DFT results

R3m MoS2(0001) on Fm-3m CeO2(111); r2SCAN+rVV10 with HSE06 band edges; valence band discontinuity ΔEv (positive if higher in MoS₂) 1.31 eV; conduction band discontinuity ΔEc (positive if higher in MoS₂) -0.754 eV
BaMg₂Sb₂(0001) (P3̄m1)/MoTe₂(0001) (P6₃/mmc) interface; r2SCAN+rVV10 with HSE06 band edges; valence band discontinuity ΔEv (positive if higher in BaMg₂Sb₂) 1.03 eV; conduction band discontinuity ΔEc (positive if higher in BaMg₂Sb₂) 0.988 eV
GaN(101̄0) (P6₃mc)/SrIn₂O₄(101) (Pnma) interface; r2SCAN+rVV10 with HSE06 band edges; valence band discontinuity ΔEv (positive if higher in GaN) 1.75 eV; conduction band discontinuity ΔEc (positive if higher in GaN) 1.46 eV
LaAlO₃(110) (Pm3̄m)/CuInS₂(110) (I4̄2d) interface; r2SCAN+rVV10 with HSE06 band edges; valence band discontinuity ΔEv (positive if higher in LaAlO₃) -2.42 eV; conduction band discontinuity ΔEc (positive if higher in LaAlO₃) 1.26 eV
ZnS(100) (F4̄3m)/Bi₂TeO₆(010) (Cmce) interface; r2SCAN+rVV10 with HSE06 band edges; valence band discontinuity ΔEv (positive if higher in ZnS) 1.72 eV; conduction band discontinuity ΔEc (positive if higher in ZnS) 2.15 eV
BaS(100) (Fm3̄m)/BaSe(100) (Fm3̄m) interface; r2SCAN+rVV10 with HSE06 band edges; valence band discontinuity ΔEv (positive if higher in BaS) -0.742 eV; conduction band discontinuity ΔEc (positive if higher in BaS) -0.344 eV
I-43m Li3NbO4(100) on Im-3 IrP3(100); r2SCAN+rVV10 with HSE06 band edges; valence band discontinuity ΔEv (positive if higher in Li₃NbO₄) -3.61 eV; conduction band discontinuity ΔEc (positive if higher in Li₃NbO₄) 1.18 eV
LiO(101̄0) (P6₃/mmc)/SnS₂(0001) (P3̄m1) interface; r2SCAN+rVV10 with HSE06 band edges; valence band discontinuity ΔEv (positive if higher in LiO) 0.901 eV; conduction band discontinuity ΔEc (positive if higher in LiO) 2.98 eV
AgCu₂PS₄(010) (Pmn2₁)/HfO₂(111) (P2₁/c) interface; r2SCAN+rVV10 with HSE06 band edges; valence band discontinuity ΔEv (positive if higher in AgCu₂PS₄) 2.36 eV; conduction band discontinuity ΔEc (positive if higher in AgCu₂PS₄) -0.816 eV
CuInO₂(112̄0) (R3̄m)/SrTiO₃(110) (Pm3̄m) interface; r2SCAN+rVV10 with HSE06 band edges; valence band discontinuity ΔEv (positive if higher in CuInO₂) 1.78 eV; conduction band discontinuity ΔEc (positive if higher in CuInO₂) 0.133 eV
SiO₂(110) (I4̄2d)/ZnO(101̄0) (P6₃mc) interface; r2SCAN+rVV10 with HSE06 band edges; valence band discontinuity ΔEv (positive if higher in SiO₂) -2.22 eV; conduction band discontinuity ΔEc (positive if higher in SiO₂) 3.09 eV
SrTiO₃(110) (Pm3̄m)/GaN(110) (F4̄3m) interface; r2SCAN+rVV10 with HSE06 band edges; valence band discontinuity ΔEv (positive if higher in SrTiO₃) -1.36 eV; conduction band discontinuity ΔEc (positive if higher in SrTiO₃) -1.03 eV; vs observed: the interface of GaN with SrTiO3: valence band offset 0.1 eV (GaN's edge is the higher, MBE film, XPS), conduction band offset 0.2 eV (GaN's edge is the higher, MBE film, XPS)
P-3m1 SrMg2Sb2(0001) on P63mc CdS(10-10); r2SCAN+rVV10 with HSE06 band edges; valence band discontinuity ΔEv (positive if higher in SrMg₂Sb₂) 1.39 eV; conduction band discontinuity ΔEc (positive if higher in SrMg₂Sb₂) 0.491 eV
Cmcm InVO4(010) on Fd-3m Si(111); r2SCAN+rVV10 with HSE06 band edges; valence band discontinuity ΔEv (positive if higher in InVO₄) -2.50 eV; conduction band discontinuity ΔEc (positive if higher in InVO₄) 1.03 eV
NaInS₂(101̄1) (R3̄m)/SrSiO₃(111̄) (C2/c) interface; r2SCAN+rVV10 with HSE06 band edges; valence band discontinuity ΔEv (positive if higher in NaInS₂) 2.49 eV; conduction band discontinuity ΔEc (positive if higher in NaInS₂) -1.16 eV
Si₃Ge(210) (P4̄m2) [diamond structure (310)]/PbTiO₃(100) (P4mm) interface; r2SCAN+rVV10 with HSE06 band edges; valence band discontinuity ΔEv (positive if higher in Si₃Ge) 2.33 eV; conduction band discontinuity ΔEc (positive if higher in Si₃Ge) 0.293 eV